Calculations on WSSe (space group P3m1, No. 156) ((0001) in-plane biaxial strain of +0.8%) with PBE+D3(BJ) yield a unit-cell parameter a of 3.239 angstrom, a c lattice constant of 24.83 angstrom, a density of 8.684 g/cm³, an average nearest-neighbor distance ⟨dNN⟩ of 2.467 angstrom, a shortest S–X distance (X in the first shell) of 2.418 angstrom and a d_max from S to its first coordination shell of 2.427 angstrom.
Calculations on PdPtRu2Si8 (space group R3m, No. 160) (under 6 GPa) with PBEsol yield a unit-cell parameter a of 3.841 angstrom, a c lattice constant of 41.67 angstrom, a density of 6.816 g/cm³, an average nearest-neighbor distance ⟨dNN⟩ of 2.402 angstrom and an average distance from the Pt site to its 8 nearest neighbors of 2.468 angstrom.
Calculations on B2 AlSc (space group Pm-3m, No. 221) with PBEsol yield a unit-cell parameter a of 3.345 angstrom, a density of 3.193 g/cm³, an average nearest-neighbor distance ⟨dNN⟩ of 2.897 angstrom, a shortest Sc–X distance (X in the first shell) of 2.897 angstrom and a d_max from Sc to its first coordination shell of 2.897 angstrom. In experiments on it, a = 3.45 Å (CsCl type, 298 K).
With r2SCAN, we obtain for NbY3O7 (space group Cmmm, No. 65) (under 5 GPa) a unit-cell parameter a of 7.258 angstrom, a b lattice parameter of 10.41 angstrom, a c lattice constant of 3.796 angstrom, a density of 5.459 g/cm³, an average nearest-neighbor distance ⟨dNN⟩ of 2.074 angstrom and a shortest Nb–X distance (X in the first shell) of 1.898 angstrom.
With PBEsol, we obtain for PdPtSi2 (space group P21/m, No. 11) a unit-cell parameter a of 5.571 angstrom, a b lattice parameter of 3.534 angstrom, a c lattice constant of 5.986 angstrom, a density of 10.08 g/cm³, an average nearest-neighbor distance ⟨dNN⟩ of 2.428 angstrom and a conventional unit-cell parameter β of 90.12 °.
With PBEsol, we obtain for ordered Ge0.5Si0.5O2 (space group C2, No. 5) a unit-cell parameter a of 5.116 angstrom, a b lattice parameter of 8.684 angstrom, a c lattice constant of 8.467 angstrom and a conventional unit-cell parameter β of 93.35 °.
Calculations on ordered Sc0.5Ga0.5N (space group P4/mmm, No. 123) (-0.8% uniaxial strain parallel to [110]) with PBE yield a unit-cell parameter a of 3.106 angstrom, a c lattice constant of 4.455 angstrom, a density of 5.512 g/cm³, an average nearest-neighbor distance ⟨dNN⟩ of 2.185 angstrom, a shortest Sc–X distance (X in the first shell) of 2.185 angstrom and a d_max from Sc to its first coordination shell of 2.228 angstrom.
With PBE, we obtain for ordered Ge0.5SiSn0.5C (space group Cm, No. 8) a unit-cell parameter a of 11.51 angstrom, a b lattice parameter of 3.485 angstrom, a c lattice constant of 5.102 angstrom, a density of 4.844 g/cm³, an average nearest-neighbor distance ⟨dNN⟩ of 2.036 angstrom and a conventional unit-cell parameter β of 114.5 °.
With PBEsol, we obtain for Ag2CsI3 (space group Cmcm, No. 63) a unit-cell parameter a of 11.32 angstrom, a b lattice parameter of 13.96 angstrom, a c lattice constant of 5.851 angstrom, a density of 5.240 g/cm³ and an average nearest-neighbor distance ⟨dNN⟩ of 2.978 angstrom.
With PBE, we obtain for spinel zinc rhodium oxide a unit-cell parameter a of 8.617 angstrom, a density of 6.959 g/cm³ and an average nearest-neighbor distance ⟨dNN⟩ of 2.039 angstrom. Experimentally, it has a = 8.54 Å (spinel).
Calculations on Zn3SSe2 (space group P3m1) (+1% uniaxial strain along [1-100]) with PBEsol yield a unit-cell parameter a of 3.947 angstrom, a c lattice constant of 9.591 angstrom, a density of 4.991 g/cm³, an average nearest-neighbor distance ⟨dNN⟩ of 2.380 angstrom, a shortest Zn–X distance (X in the first shell) of 2.321 angstrom and a d_max from Zn to its first coordination shell of 2.445 angstrom.
With PBEsol, we obtain for BaSrZr2O6 (space group Amm2) (+1.2% uniaxial strain along [001]) a unit-cell parameter a of 8.285 angstrom, a b lattice parameter of 5.848 angstrom, a c lattice constant of 5.965 angstrom, a density of 5.784 g/cm³, an average nearest-neighbor distance ⟨dNN⟩ of 2.197 angstrom and a shortest Zr–X distance (X in the first shell) of 2.052 angstrom.
Calculations on Pt2Ni2SiGe3 (space group Pm) (+1.5% biaxial strain in the (010) plane) with r2SCAN yield a unit-cell parameter a of 5.561 angstrom, a b lattice parameter of 3.517 angstrom, a c lattice constant of 6.073 angstrom, a density of 10.54 g/cm³, an average nearest-neighbor distance ⟨dNN⟩ of 2.402 angstrom and a shortest Si–X distance (X in the first shell) of 2.329 angstrom.
With PBE, we obtain for GeSi5 (space group P3m1) (-1% biaxial strain in the (0001) plane) a unit-cell parameter a of 3.848 angstrom, a c lattice constant of 19.33 angstrom, a density of 2.855 g/cm³, an average nearest-neighbor distance ⟨dNN⟩ of 2.369 angstrom, a shortest Ge–X distance (X in the first shell) of 2.382 angstrom and a d_max from Ge to its first coordination shell of 2.438 angstrom.
Calculations on WMo2Si6 (space group C222) (-0.75% biaxial strain in the (010) plane) with PBEsol yield a unit-cell parameter a of 4.545 angstrom, a b lattice parameter of 7.956 angstrom, a c lattice constant of 6.532 angstrom, a density of 7.653 g/cm³, an average nearest-neighbor distance ⟨dNN⟩ of 2.539 angstrom and a shortest W–X distance (X in the first shell) of 2.556 angstrom.
Calculations on Cu4InGa3O8 (space group C2/m) (+1.6% biaxial strain in the (001) plane) with LDA yield a unit-cell parameter a of 23.59 angstrom, a b lattice parameter of 3.060 angstrom, a c lattice constant of 5.202 angstrom, a density of 6.459 g/cm³, an average nearest-neighbor distance ⟨dNN⟩ of 1.871 angstrom and a shortest Cu–X distance (X in the first shell) of 1.821 angstrom.
Calculations on V2NbHfO8 (space group C2/m, No. 12) ((100) in-plane biaxial strain of +2.4%) with PBE yield a unit-cell parameter a of 9.099 angstrom, a b lattice parameter of 6.300 angstrom, a c lattice constant of 4.807 angstrom, a density of 6.041 g/cm³, an average nearest-neighbor distance ⟨dNN⟩ of 2.009 angstrom and a shortest Nb–X distance (X in the first shell) of 2.004 angstrom.
With PBE, we obtain for CrReO4 (space group Immm, No. 71) (+0.75% uniaxial strain parallel to [001]) a unit-cell parameter a of 5.643 angstrom, a b lattice parameter of 6.567 angstrom, a c lattice constant of 6.856 angstrom, a density of 7.902 g/cm³, an average nearest-neighbor distance ⟨dNN⟩ of 1.934 angstrom and a shortest Cr–X distance (X in the first shell) of 1.897 angstrom.
Calculations on AlGa2In3P6 (space group P3m1, No. 156) with PBEsol yield a unit-cell parameter a of 4.004 angstrom, a c lattice constant of 19.66 angstrom, a density of 4.238 g/cm³, an average nearest-neighbor distance ⟨dNN⟩ of 2.412 angstrom, a shortest Ga–X distance (X in the first shell) of 2.346 angstrom and a d_max from Ga to its first coordination shell of 2.423 angstrom.
With PBE, we obtain for Mg2Hg3Zn3S8 (space group P3m1) (+1% biaxial strain in the (0001) plane) a unit-cell parameter a of 4.073 angstrom, a c lattice constant of 26.35 angstrom, a density of 4.838 g/cm³, an average nearest-neighbor distance ⟨dNN⟩ of 2.447 angstrom, a shortest Zn–X distance (X in the first shell) of 2.352 angstrom and a d_max from Zn to its first coordination shell of 2.454 angstrom.
Calculations on B8N7P (space group Pm, No. 6) (+0.8% uniaxial strain parallel to [010]) with PBEsol yield a unit-cell parameter a of 4.585 angstrom, a b lattice parameter of 2.655 angstrom, a c lattice constant of 8.790 angstrom, a density of 3.398 g/cm³, an average nearest-neighbor distance ⟨dNN⟩ of 1.582 angstrom and a shortest P–X distance (X in the first shell) of 1.772 angstrom.
With PBEsol, we obtain for CrSe (chromium(II) selenide) (space group Fm-3m, No. 225) (under 3 GPa) a unit-cell parameter a of 5.163 angstrom, a density of 6.322 g/cm³, an average nearest-neighbor distance ⟨dNN⟩ of 2.581 angstrom and an average distance from the Cr site to its 6 nearest neighbors of 2.581 angstrom. Experiment gives CrSe (hexagonal, P63/mmc) at ambient pressure a density of 6.1 g/cm³ (298 K).
With PBEsol, we obtain for InZnScO4 (space group R3m, No. 160) ((0001) in-plane biaxial strain of +3%) a unit-cell parameter a of 3.503 angstrom, a c lattice constant of 25.70 angstrom, a density of 5.275 g/cm³, an average nearest-neighbor distance ⟨dNN⟩ of 2.051 angstrom, a shortest Zn–X distance (X in the first shell) of 1.968 angstrom and a d_max from Zn to its first coordination shell of 2.071 angstrom.
With PBEsol, we obtain for Ti2C (space group R-3m) (-1% biaxial strain in the (10-10) plane) a unit-cell parameter a of 3.060 angstrom, a c lattice constant of 14.16 angstrom, a density of 4.714 g/cm³, an average nearest-neighbor distance ⟨dNN⟩ of 2.089 angstrom, a shortest Ti–X distance (X in the first shell) of 2.089 angstrom and a d_max from Ti to its first coordination shell of 2.102 angstrom.